binary-encounter-Bethe (BEB) theory on G0W0 levels//ωB97X-D3(BJ) predicts that gaseous IrOCl2 (name: dichlorooxoiridium) (remark: not checked against measurements) has a maximum total electron-impact ionization cross section of 13.7 Å² and a peak position of the electron-impact ionization cross section of 76 eV. HISS predicts that the (V_Zr–V_O) defect complex in hafnium zirconate in Pc, #7 (on the O site with 1 Hf + 2 Zr neighbours at a mean 2.11 Å, net spin 0 μB at charge -2 and 1 μB at charge -3) (remark: such barriers missed their lab check, and real ones can be far lower) has a classical activation energy for electron capture at charge -2, from the CC diagram of 0.04 eV and an activation barrier for capture of an electron at charge -2, Marcus model of 0.04 eV. LAK on r2SCAN geometries gives a Zn atom (bonded to 4 O; 3.57 Å from the defect) at an O vacancy holding one H (charge -1; as H on metal; the missing O was bonded to 1 In and 3 Zn; nearest metals Zn at 1.8 Å, Zn at 2.0 Å, Zn at 2.2 Å, In at 2.7 Å and Zn at 3.0 Å) in amorphous In-Zn oxide (In:Zn = 1:5) (remark: such values missed their lab check; a learned potential made the glass; it may ionize in a larger cell; metals trap two of the electrons, and in HSE06 such forms are almost never as stable as charge +1; includes a lasting rearrangement of the glass) a ⁶⁷Zn C_Q of 15.2 MHz. r2SCAN + T-matrix gives the point defect Pt_Al in wurtzite aluminium nitride (charge -3, Pt relaxed off the site) (remark: not checked against measurements; the defect's scattering is probably a little low; a charged defect's resonance can depend on the cell's size) a lowest resonant phonon-scattering frequency, sharp or broad, from the scattering phase shifts of 1.9 THz. RPBE on rescaled rev-vdW-DF2 geometries gives B migration toward the Al/Rh-terminated (110) face of RhAl from just beneath it (1.3 B atoms/nm², from its most stable site up to 2.15 Å deep to that on the surface) (remark: not checked against measurements; run without spin, though it may be magnetic) an overall energy barrier without zero-point correction of 0.06 eV. HISS predicts that a normal Si-N bond close to the Si(001)/Si3N4 interface (1.8 Å into the amorphous Si3N4 from interface 1, total charge 0, reaction: among the atoms of Si-N + H2, a step that breaks H-H and forms Si-H, Si-H and N-H) (remark: one path at one site in one model; a more direct path may be much lower; not checked against measurements) has a transition-state energy, ETS, with the bare neutral site and H2 in the gas phase as the energy zero of 1.98 eV. PBEsol ΔSCF on r2SCAN+rVV10 geometries gives a surface O atom (bonded to 3 La, and to Zr of the adsorbate; 0.9 Å below the adsorbate-free surface's top heavy atom) beside the adsorbed product of the step O-H* + ZrCl4 → O-ZrCl3* + HCl on hydroxylated (0001) surface of hexagonal La2O3 with 10.0 OH groups per nm² (coverage 0.83 per nm²) (remark: its lab check passed, but had no case like this; one of several forms of this termination; the surface is metastable, as it has a lower form; the product may have lower forms; a little less sure, as it converged slowly) an EB(O 1s) (adsorbate-free surface E_vac = 0, calibrated to one experimental line) of 533.33 eV. r2SCAN-D4/SMD//B3LYP-D4 predicts that the aqueous cleavage of the Si-Si bond of SiF3-SiH(SiH3)2 (a cluster model of silicon) by HF (3 further explicit waters, etchant at 1 mol/L, associative path) (remark: this method missed its lab check; the change with temperature is unreliable; B3LYP-D4 and ωB97M-V disagree, so the saddle may be misplaced; a lower path may exist) has a log₁₀(k_TST/s⁻¹) per bond (80 °C, [etchant] = 1 M) of 0.3.